Computed values

Al₂In₂SbTe₃ (space group Imm2, #44) by DFT-r2SCAN (remark: doubtful: it includes the strain energy of another functional's geometry) => E_form -0.23 eV atom⁻¹
NbSe₅Ta (space group P4/nmm, #129) by DFT-PBEsol => E_form -0.31 eV atom⁻¹
NSbSe (space group P2₁/c, #14), +2% biaxial strain in (001), no Poisson relaxation by HSE06+D3(BJ) => calculated minimum direct band gap 1.844 eV
GaHgRh₂ (space group P4₂/mmc, #131) by DFT-PBEsol (remark: doubtful) => DOS within ~0.4 eV of EF 0.482 states/eV per atom
Ti2MoGe2Si4 (space group C222), -0.75% biaxial strain in the (100) plane by PET-OMAD-S (machine-learned potential) => average volume per atom 14.0 A^3/atom
IrNi₈Ta₂ (space group C2/m, #12), (001) in-plane biaxial strain of +1.5% by DFT-PBEsol => average volume per atom 12.1 A^3/atom
Hf₃O₈Zr (space group P-42m, #111) by DFT-PBEsol => E_form -3.62 eV atom⁻¹
FeIr2 (space group P-3m1), spins parallel by BEEF-vdW => average volume per atom 13.9 A^3/atom
BiLa₂O₄Te₂Y (space group Amm2, #38), uniaxially strained by -3% along [010] by DFT-HSE06 => calculated minimum direct band gap 1.963 eV
Co₂Ga₄NiY (space group R-3m, #166), uniaxially strained by -1% along [0001] by DFT-HSE06 => calculated Eg 0.00 eV
Sb₄Te₃ (space group R-3m, #166), -4.5% strain along [11-20], no Poisson relaxation by DFT-HSE06 => energy relative to the unstrained structure 18.13 meV atom⁻¹, longitudinal stress in uniaxial tension (+) or compression (−) -4.134 GPa
CaCrMnP₂ (space group I-4m2, #119) by PET-OMat-S (machine-learned potential) => E_form -0.74 eV atom⁻¹
CGa₂Lu₄ (space group I4/mmm, #139) by DFT-PBEsol (remark: without LO-TO splitting) => ω_max(Γ) 504 1/cm
CrHf₃N₄ (space group R-3m, #166) by rMS-RPBEl => DOS within ~0.2 eV of EF 0.249 states/eV per atom, spin polarization near the Fermi level -24.14 %, largest atomic spin magnetic moment 2.132 μB
Co₃InMn₂ (space group Cmmm, #65) by DFT-PBEsol => E_form 0.08 eV atom⁻¹
AuBiNa₂ (space group Cmcm, #63) by DFT-HSE06 (remark: doubtful: it includes the strain energy of another functional's geometry) => E_form -0.42 eV atom⁻¹